Simulation summary

Mo(110)/wz-Zn₀.₆₇Mg₀.₃₃O(0001)/Mo(110) heterostructure under short-circuit conditions, N = 8 cation planes, ordered supercell with zigzag chains of the less abundant cation, bcc Mo adapted to the film's in-plane lattice, single domain | LDA on r²SCAN+rVV10 geometries (remark: the same calculation in HSE06 missed its lab check; the electrode is strained by up to 5.3%; an interface reacted; carriers spilled into the film in r2SCAN+rVV10, so barriers and fields reflect a pinned band edge, not the interface) | electron barrier (interface that the polarization points away from): -0.67 eV | electron barrier (interface that the polarization points toward): -0.17 eV | hole barrier (interface that the polarization points away from): 2.33 eV | hole barrier (interface that the polarization points toward): 1.82 eV
AlN, Na interstitial defect (Naᵢ), net charge +1 e | HSE06 (partly with r²SCAN force constants) + T-matrix (remark: not checked against measurements; the defect's scattering is probably a little low; a charged defect's resonance can depend on the cell's size) | lowest resonant phonon-scattering frequency (sharp or broad, from the scattering phase shifts): 7.1 THz